crystal	space group	system	functional	remark	E_surf [J/m2]
vanadium dioxide (101)	I4/m	film thickness 8.1 Å	DFT (PBEsol)	-	0.8
Ca₃Al₂Si₂ (010)	Immm	film thickness 11.1 Å	CHGNet 0.3.0 (machine-learned potential)	-	0.6
Ta₂CN (112̄0)	P3m1	film thickness 8.1 Å	DFT (PBEsol)	-	1.8
IrGaAl₄ (010)	I4₁/amd	film thickness 4.2 Å	r2SCAN meta-GGA	-	1.4
Mn₂Fe₂Co₃ (001)	I4/mmm	film thickness 9.9 Å	DFT (PBEsol)	-	2.8
Cd₄S₃Te (112̄0)	R3m	film thickness 4.2 Å	HSE06 hybrid DFT	-	0.2
InGa₂P₃ (100)	C2/m	film thickness 11.9 Å	MS-B86bl	doubtful: it includes the strain energy of another functional's geometry	0.7
Rh₂CuAl (110)	Fm3̄m	film thickness 6.3 Å	DFT (PBEsol)	-	2.2
LaIrSn₃ (100)	I4mm	film thickness 9.5 Å	HSE12s	doubtful: it includes the strain energy of another functional's geometry	0.8
WIr3	Pm-3m	(111) surface, 8.9 Å film	WC	doubtful: it includes the strain energy of another functional's geometry	2.6
Ru₂IrSi₃ (110)	P4/mmm	film thickness 6.3 Å	TM	doubtful: it includes the strain energy of another functional's geometry	1.7
Cs₂TeCl₄Br₂ (100)	I4/mmm	film thickness 7.5 Å	DFT (PBEsol)	-	0.1
NaAuC₂ (110)	P4/mmm	film thickness 13.1 Å	DFT-LDA	-	0.3
Ba₂Sr₇ (101̄0)	P3̄m1	film thickness 11.6 Å	r²SCAN+D3(BJ)+SOC	doubtful: it includes the strain energy of another functional's geometry	0.5
YAlSi₂ (101̄1)	P3̄m1	film thickness 6.7 Å	HSE06 hybrid DFT	doubtful: it includes the strain energy of another functional's geometry	1.5
Pb₂CdTe₃ (001)	Immm	film thickness 19.9 Å	WC	doubtful: it includes the strain energy of another functional's geometry	0.4
Ag₂Cu (101)	P4/nmm	film thickness 8.2 Å	WC	doubtful: it includes the strain energy of another functional's geometry	1.2
Ti5WCo4	P4/mmm	(110) surface, 4.3 Å film	DFT (PBEsol)	-	2.2
L21 ScPd₂Al (110)	-	film thickness 4.5 Å	r2SCAN meta-GGA	-	1.3
MnAl₂ (010)	Fddd	film thickness 7.9 Å	DFT (PBEsol)	-	2.3
r-TiAl₂ (001)	-	film thickness 6.0 Å	PET-MAD-S 1.6 (machine-learned potential)	-	1.7
iridium trifluoride (101̄0)	R3̄c	film thickness 7.1 Å	r2SCAN meta-GGA	-	1.6
Pt3Sn	P63/mmc	(0001) surface, 9.2 Å film	DFT (PBEsol)	-	1.3
V₃Cu (010)	Cmmm	film thickness 9.7 Å	r2SCAN meta-GGA	-	2.5
Pd₈AgGa₂ (110)	C2/m	film thickness 3.8 Å	r2SCAN meta-GGA	-	1.6
TiTaNb2C3	R3m	(11-20) surface, 6.2 Å film	HSE06 hybrid DFT	doubtful: it includes the strain energy of another functional's geometry	3.5
Sc₂GeTe₄ (100)	I4̄m2	film thickness 8.7 Å	DFT (PBEsol)	-	0.4
La₄Ag₃Cu (110)	P4/mmm	film thickness 13.1 Å	DFT-LDA	doubtful: it includes the strain energy of another functional's geometry	0.9
Sr2NiH5	I4mm	(100) surface, 7.8 Å film	r2SCAN meta-GGA	-	0.8
Pd₄Cu (110)	I4/mmm	film thickness 5.8 Å	r²SCAN+D3(BJ)	-	2.2
Ta₄Nb₅ (101̄0)	P3̄m1	film thickness 16.1 Å	HISS	doubtful: it includes the strain energy of another functional's geometry	2.8
CoPt₂Cu (100)	I4/mmm	film thickness 7.6 Å	DFT (PBEsol)	-	2.3